Computed values

## tetragonal Li2ZnAsS4 (space group No. 121)
rev-vdW-DF2 results
remark: doubtful: it includes the strain energy of another functional's geometry
E_form: -0.77 eV per atom

## orthorhombic GaBAsSb (space group No. 24)
DFT (LDA) results
E_form: 0.10 eV per atom

## CaAl2SnO6 (space group R3)
WC results
remark: doubtful: it includes the strain energy of another functional's geometry
E_form: -2.65 eV per atom

## trigonal NiCuAl2 (space group No. 156)
DFT-HSE06 results
E_form: -0.10 eV per atom

## cubic LiNbOsSn (space group No. 216)
N12 results
E_form: -0.39 eV per atom

## rhombohedral CdZnIn4O8 (space group No. 160)
AM05 results
E_form: -1.47 eV per atom

## SrSc2ZrO6 (space group P-3m1)
DFT (LDA) results
E_form: -3.63 eV per atom

## MnInSi (space group Pmmm)
DFT-r2SCAN results
E_form: 0.16 eV per atom

## trigonal TiMo2Si2C5 (space group No. 156)
PET-MAD-S 1.6 (machine-learned potential) results
E_form: 0.01 eV per atom

## cubic LiHfPtTl (space group No. 216)
DFT-HSE06 results
E_form: -0.66 eV per atom

## orthorhombic AgSbS2 (space group No. 62)
BLYP results
remark: doubtful: it includes the strain energy of another functional's geometry
E_form: -0.11 eV per atom
observed: AgSbS2 (phase not stated): formation enthalpy = -103 kJ/mol, or -0.267 eV/atom (298 K, EMF)

## HfTaV (space group Imma)
r²SCAN+SOC results
E_form: 0.07 eV per atom

## orthorhombic LiAgTe (space group No. 67)
DFT-PBEsol results
E_form: -0.40 eV per atom

## cubic HfPdAgGa (space group No. 216)
PET-OMat-S (machine-learned potential) results
E_form: -0.40 eV per atom

## rhombohedral Ga4PSb3 (space group No. 160)
DFT (LDA) results
E_form: -0.16 eV per atom

## ScInS2 (space group R3m)
DFT-r2SCAN results
E_form: -1.50 eV per atom